First-principles data

With r²SCAN+rVV10, we obtain for the reaction [C6H6N]* + HfCl4 → Cl* + [C6H6N]HfCl3* at a full inhibitor layer of aniline (bound by aniline → C6H6N* + ½ H2; 3.9 per nm²) on Mo(110)-(2×1)-O (0.5 ML, threefold hollow sites) (slab cell with a surface area of 1.82 nm²) (remark: not checked against measurements) a ΔE$_{rxn}$ (separated reactants → adsorbed products) of -1.02 eV and an overall energy change of reaction from isolated reactants to isolated products of 1.52 eV. With HSE06-D3(BJ)//r²SCAN+rVV10, we obtain for the reaction [C2H5O]* + MoCl5 → Cl* + [C2H5O]MoCl4 at a full inhibitor layer of ethanol (bound by EtOH + OH* → C2H5O* + H2O; 3.4 per nm²), less one molecule per cell, on amorphous WO$_3$ with 4.1 × 10¹⁴ OH/cm² (model of W native oxide) (slab cell with a surface area of 1.46 nm²) (remark: not checked against measurements; one patch of a glass that a learned potential made) a ΔE$_{rxn}$ (separated reactants → adsorbed products) of -0.69 eV and an overall energy change of reaction from isolated reactants to isolated products of 0.26 eV. With rev-vdW-DF2//r²SCAN+rVV10, we obtain for the reaction Hf(OiPr)4 → HfC12H28O4(H)* (in which the surface's Si-H bond parts, with what it took from the surface in brackets; Hf(OiPr)4 = tetraisopropoxohafnium) on Si(100)-(2×1), with one H on each dimer atom (2.36 nm² cell) (remark: not checked against measurements; other bonds change too) a ΔE$_{rxn}$ (separated reactants → adsorbed products) of -0.36 eV. Calculations on the reaction O-H* + HfCl4 → O-HfCl3* + HCl on hydroxylated (0001) face of hexagonal La$_2$O$_3$ at an areal OH density of 10.0 nm⁻² (1.20 nm² periodic slab, gas held at 10 Pa) with transition-state theory on optB88-vdW//r²SCAN+rVV10 (remark: r2SCAN+rVV10 missed its lab check on sticking probabilities; a higher saddle may lie on the way; includes a rearrangement of the surface; other bonds change too; the saddle may be that of another motion; the slab has a lower form; the surface has many forms, and lower ones may exist) yield a log₁₀ of the net reaction rate per surface site (s⁻¹) at 150 °C, side reactions ignored of -1.6, a log₁₀ of the net reaction rate per surface site (s⁻¹) at 250 °C, side reactions ignored of 1.7 and a log₁₀ of the net reaction rate per surface site (s⁻¹) at 350 °C, side reactions ignored of 3.7. Calculations on the reaction HfCl4 → HfCl4* (between the inhibitors) at a full inhibitor layer of p-toluidine (bound by toluidine → C7H8N* + ½ H2; 4.0 per nm²), less one molecule per cell, on clean Cu(111) (1.48 nm² periodic slab, gas held at 10 Pa) with transition-state theory on optB88-vdW//r²SCAN+rVV10 (remark: not checked against measurements; from a constrained structure, not a true saddle; the inhibitors move aside, over an unknown barrier; the top may be a constrained point on the way into the layer; with estimated vibrations) yield a log₁₀ of the net reaction rate per surface site (s⁻¹) at 150 °C, side reactions ignored of -1.2, a log₁₀ of the net reaction rate per surface site (s⁻¹) at 250 °C, side reactions ignored of -0.9 and a log₁₀ of the net reaction rate per surface site (s⁻¹) at 350 °C, side reactions ignored of -0.7. With optB88-vdW//r²SCAN+rVV10, we obtain for the reaction [C6H6N]* + WOCl4 → Cl* + [C6H6N]WOCl3 at a full inhibitor layer of aniline (bound by aniline → C6H6N* + ½ H2; 4.5 per nm²) on pristine TiN(100) (slab cell with a surface area of 1.78 nm²) (remark: not checked against measurements; from a constrained structure, not a true saddle; the top may be a constrained point on the way into the layer) a transition-state energy relative to the separated reactants of 0.76 eV. With RPBE//r²SCAN+rVV10, we obtain for the reaction MoF5* + H2 → MoHF4* + HF on disordered RuO2 layer on Ru(0001), with 3.8 OH per nm² (a model of ruthenium's native oxide), carrying the product of O-H* + MoF6 → O-MoF5* + HF (1.57 nm² cell) (remark: not checked against measurements; its electronic state is in doubt; one patch of a glass that a learned potential made; the precursor's own reaction is doubtful; the product isn't quite the equation's) a ΔE$_{rxn}$ (separated reactants → adsorbed products) of 0.93 eV and an overall energy change of reaction from isolated reactants to isolated products of 0.92 eV. With transition-state theory on optB88-vdW//r²SCAN+rVV10 (no better than guessing on published processes), we obtain for the initial uptake of MoOCl4 with no inhibitor on bare Mo(110) versus amorphous SiO2 with 4.1 F per nm² (precursor at 10 Pa) (remark: r2SCAN+rVV10 missed its lab check on sticking probabilities; first steps on ideal surfaces, not a film's selectivity; one patch of a glass that a learned potential made; the limits are for a further step that takes 1 s or no time; the slab has a lower form; this approach missed its lab check on selectivity; uptake on Mo(110) may be too high; uptake on fluorinated SiO2 is rough) a lower limit of log10 of the uptake rate on molybdenum (110) over that on fluorinated SiO$_2$ at 250 °C of 10.4, a lower limit of log10 of the uptake rate on molybdenum (110) over that on fluorinated SiO$_2$ at 400 °C of 9.1, a lower limit of log10 of the uptake rate on molybdenum (110) over that on fluorinated SiO$_2$ at 550 °C of 8.2, an upper-bound log10 uptake-rate ratio, Mo(110) to fluorinated SiO$_2$, at 250 °C of 13.0, an upper-bound log10 uptake-rate ratio, Mo(110) to fluorinated SiO$_2$, at 400 °C of 14.0 and an upper-bound log10 uptake-rate ratio, Mo(110) to fluorinated SiO$_2$, at 550 °C of 14.7. Calculations on the reaction Hf(MeCp)2Me(OMe) → C14H19HfO* + H* (by C-H scission; Hf(MeCp)2Me(OMe) = methoxo(methyl)bis(methylcyclopentadienyl)hafnium) on Ru(0001), with a full layer of H in fcc hollows (1.01 nm² cell, gas at 10 Pa) with transition-state theory on optB88-vdW//r²SCAN+rVV10 (remark: r2SCAN+rVV10 missed its lab check on sticking probabilities; another reaction may be faster; assumes that the H is carried off; crowded by its periodic images) yield a log₁₀ of the net reaction rate per surface site (s⁻¹) at 150 °C, side reactions ignored of -9.8, a log₁₀ of the net reaction rate per surface site (s⁻¹) at 250 °C, side reactions ignored of -8.3, a log₁₀ of the net reaction rate per surface site (s⁻¹) at 350 °C, side reactions ignored of -7.3 and a log₁₀ of the net reaction rate per surface site (s⁻¹) at 450 °C, side reactions ignored of -6.5. With rev-vdW-DF2//r²SCAN+rVV10, we obtain for bis(ethylcyclopentadienyl)ruthenium adsorbed on a full inhibitor layer of aniline (bound by aniline + OH* → C6H6N* + H2O; 2.7 per nm²) on amorphous MoO$_3$ surface bearing 4.1 OH groups per square nanometer, a model of the native oxide on Mo metal (slab cell with a surface area of 1.46 nm²) (remark: not checked against measurements; one patch of a glass that a learned potential made) a molecular ΔE$_{ads}$ (negative for binding) of -0.83 eV. With ωB97M-V//r²SCAN+rVV10, we obtain for the reaction MoO2Br* + H2 → MoHO2* + HBr on AlN(0001) with every outermost Al atom capped by NH$_2$ or NH$_3$ in a 3:1 ratio, after MoO$_2$Br$_2$ reacts at N-H* to give N-MoO$_2$Br* and HBr (slab cell with a surface area of 1.00 nm²) (remark: not checked against measurements; the adsorbed by-product has given its proton to another atom; the polar slab has an unscreened field; the precursor's own reaction is doubtful) a ΔE$_{rxn}$ (separated reactants → adsorbed products) of 0.99 eV and a ΔE$_{des}$ (gaseous product) of 0.33 eV. Calculations on the reaction Si-H* + RuO4 → Si-(RuO4·H)* on Si$_{0.5}$Ge$_{0.5}$(100)-(2×1) slab with one H adsorbed on each atom of the surface dimers (slab cell with a surface area of 1.22 nm²) with optB88-vdW//r²SCAN+rVV10 (remark: r2SCAN+rVV10 missed its lab check on barriers; one random arrangement of the alloy) yield a transition-state energy relative to the separated reactants of -0.47 eV. Calculations on the reaction Mo(CO)6 → Mo(CO)5* + CO on ($\bar{1}$11) facet of monoclinic HfO$_2$ bearing 2.3 terminal and 6.9 bridging chlorine atoms per square nanometer (1.31 nm² periodic slab, gas held at 10 Pa) with transition-state theory on rev-vdW-DF2//r²SCAN+rVV10 (remark: this method missed its lab check on sticking probabilities; includes the strain of a crowded layer) yield an Arrhenius activation energy of the surface reaction starting from the adsorbed state at 250 °C of 1.46 eV, a log10 of the first-order rate constant for reaction of the adsorbed species, in s⁻¹, at 250 °C of 0.0, a log10(k_−1/s⁻¹) for the reverse step at 250 °C of 7.6 and a log10 of the reaction probability per impingement at T = 250 °C of -14.1. With r²SCAN+rVV10, we obtain for the reaction Mo(PhEt)2 → C16H19Mo* + H* (by C-H scission; Mo(PhEt)2 = bis(ethylbenzene)molybdenum) on clean Co(0001) (slab cell with a surface area of 1.47 nm²) a transition-state Bader charge of the reacting Co atom of 0.13 e, a transition-state Bader charge of the reacting C atom of -0.35 e and a transition-state Bader charge of the reacting H atom of -0.18 e. With transition-state theory on r²SCAN+rVV10, we obtain for bis(acetylacetonato)dioxomolybdenum adsorbed on clean Pt(111) (1.67 nm² periodic slab, gas held at 10 Pa) a log10 of the fractional coverage of physisorbed or chemisorbed intact molecules in equilibrium with the gas at 250 °C, not counting reactions of 0.0. Calculations on the reaction O-H* + Hf(NMe2)4 → O-Hf(NMe2)3* + HNMe2 (Hf(NMe2)4 = tetrakis(dimethylamido)hafnium) at a full inhibitor layer of (dimethylamino)trimethylsilane (bound by SiMe3(NMe2) + H* → SiC3H9* + C2H7N; 2.8 per nm²), less one molecule per cell, on hydroxylated (0001) surface of wurtzite ZnO with 5.6 bridging OH groups per nm² (slab cell with a surface area of 1.44 nm²) with optB88-vdW//r²SCAN+rVV10 (remark: not checked against measurements; other bonds change too; the polar slab has an unscreened field) yield a transition-state energy relative to the separated reactants of -1.20 eV, an activation energy E$_a$ referenced to the adsorbed state of 0.57 eV, a ΔE$_{TS}$, inhibited minus uninhibited surface, each at its best site of 1.69 eV, a ΔE$_{rxn}$ (separated reactants → adsorbed products) of -1.60 eV and an overall energy change of reaction from isolated reactants to isolated products of -1.24 eV. With rev-vdW-DF2//r²SCAN+rVV10, we obtain for the reaction [C6H5FN]* + MoCl5 → Cl* + [C6H5FN]MoCl4 at a full inhibitor layer of FC6H4NH2 (bound by FC6H4NH2 + OH* → C6H5NF* + H2O; 3.6 per nm²) on a-Al$_2$O$_3$ slab with 7.2 surface OH per nm² (slab cell with a surface area of 1.11 nm²) (remark: not checked against measurements; in the adsorbed product the ligand only bridges to the surface; one patch of a glass that a learned potential made; the slab has a lower form) a ΔE$_{rxn}$ (separated reactants → adsorbed products) of 0.61 eV. Calculations on the reaction O-[C3H9Si]* + SiH(NMe2)3 → O-SiH(NMe2)2* + [C3H9Si]NMe2 (SiH(NMe2)3 = tris(dimethylamino)silane) at a full inhibitor layer of (dimethylamino)trimethylsilane (bound by SiMe3(NMe2) + H* → SiC3H9* + C2H7N; 0.7 per nm²) on methylated amorphous SiO2 (a model of SiOCH), with 2.8 Si-CH3 and 1.4 OH per nm² (1.45 nm² cell) with optB88-vdW//r²SCAN+rVV10 (remark: not checked against measurements; from a constrained structure, not a true saddle; one patch of a glass that a learned potential made; the slab may have a lower form) yield a transition-state energy relative to the separated reactants of 0.97 eV and an activation energy E$_a$ referenced to the adsorbed state of 2.00 eV. Calculations on the reaction Hf(NMe2)4 → Hf(NMe2)3* + NMe2* (Hf(NMe2)4 = tetrakis(dimethylamido)hafnium) at a full inhibitor layer of (dimethylamino)trimethylsilane (bound by SiMe3(NMe2) → SiC3H9* + C2H6N*; 1.3 per nm²), less one molecule per cell, on clean TiSi$_2$(001) with the C54 structure (1.57 nm² periodic slab, gas held at 10 Pa) with transition-state theory on r²SCAN+rVV10 (remark: not checked against measurements; the product can fall back, so it assumes a further step that takes 1 s; the slab has a lower form; with estimated vibrations) yield a log₁₀ of the net reaction rate per surface site (s⁻¹) at 150 °C, side reactions ignored of -1.9, a log₁₀ of the net reaction rate per surface site (s⁻¹) at 250 °C, side reactions ignored of -1.3 and a log₁₀ of the net reaction rate per surface site (s⁻¹) at 350 °C, side reactions ignored of -0.9. With transition-state theory on r²SCAN+rVV10, we obtain for the reaction N-H* + Ru(acac)2(CO)2 → N-Ru(acac)(CO)2* + Hacac (Ru(acac)2(CO)2 = bis(acetylacetonato)dicarbonylruthenium) on NH$_2$/NH-terminated amorphous Si$_3$N$_4$ (4.3 NH$_2$/nm², 4.3 NH/nm²) (2.33 nm² periodic slab, gas held at 10 Pa) (remark: this method missed its lab check on sticking probabilities; its edge-sharing tetrahedra may be unusually reactive; one patch of a glass that a learned potential made; the saddle may be that of another motion; the slab has a lower form) an Arrhenius activation energy of the surface reaction starting from the adsorbed state at 250 °C of 1.39 eV, a log10(A / s⁻¹) for the reaction from the adsorbed state at 250 °C of 12.5, a log10 of the first-order rate constant for reaction of the adsorbed species, in s⁻¹, at 250 °C of -0.9, a log10(k_−1/s⁻¹) for the reverse step at 250 °C of 10.4 and a log10 of the reaction probability per impingement at T = 250 °C of -12.2. Calculations on the initial uptake of (1-ethyl-1,4-cyclohexadiene)(ethylbenzene)ruthenium with no inhibitor on bare Ru(0001) versus α-cristobalite SiO2(101) with 4.9 Si-H per nm² (10 Pa precursor partial pressure) with transition-state theory on rev-vdW-DF2//r²SCAN+rVV10 (no better than guessing on published processes) (remark: this method missed its lab check on sticking probabilities; first steps on ideal surfaces, not a film's selectivity; this approach missed its lab check on selectivity; uptake on H-terminated cristobalite is rough; uptake on Ru(0001) may be too high) yield a log10 of the uptake rate on Ru(0001) over that on H-terminated cristobalite (250 °C) of 14.7 and a log10 of the uptake rate on Ru(0001) over that on H-terminated cristobalite (350 °C) of 13.1. Calculations on the reaction C6H6N* + H2 → aniline + H* at a full inhibitor layer of aniline (bound by aniline → C6H6N* + ½ H2; 2.7 per nm²) on clean W(110) (1.48 nm² periodic slab, gas held at 10 Pa) with transition-state theory on r²SCAN+rVV10 (remark: this method missed its lab check on layers' densities and losses) yield a base-10 logarithm of the product desorption rate constant in s⁻¹ at 250 °C of -4.9 and a log10 of the reaction probability per impingement at T = 250 °C of -17.9. Calculations on the reaction Hf(NMe2)4 → C8H23HfN4* + H* (by C-H scission; Hf(NMe2)4 = tetrakis(dimethylamido)hafnium) on pristine TiC(100) (slab cell with a surface area of 1.21 nm²) with optB88-vdW//r²SCAN+rVV10 (remark: r2SCAN+rVV10 missed its lab check on barriers) yield an activation energy E$_a$ referenced to the adsorbed state of 1.18 eV and a transition-state energy relative to the separated reactants of -1.36 eV. With transition-state theory on rev-vdW-DF2//r²SCAN+rVV10, we obtain for the reaction N-H* + Ru(EtCp)2 → N-Ru(EtCp)* + EtCpH (Ru(EtCp)2 = bis(ethylcyclopentadienyl)ruthenium) at a full inhibitor layer of (dimethylamino)trimethylsilane (bound by SiMe3(NMe2) + H* → SiC3H9* + C2H7N; 2.5 per nm²), less one molecule per cell, on a-Si$_2$N$_2$O with NH$_2$, OH and NH surface densities of 1.7, 3.4 and 3.4 nm⁻² (1.18 nm² periodic slab, gas held at 10 Pa) (remark: not checked against measurements; its edge-sharing tetrahedra may be unusually reactive; one patch of a glass that a learned potential made; the slab has a lower form; with estimated vibrations) a log₁₀ of the net reaction rate per surface site (s⁻¹) at 150 °C, side reactions ignored of -26.4, a log₁₀ of the net reaction rate per surface site (s⁻¹) at 250 °C, side reactions ignored of -21.7 and a log₁₀ of the net reaction rate per surface site (s⁻¹) at 350 °C, side reactions ignored of -18.4.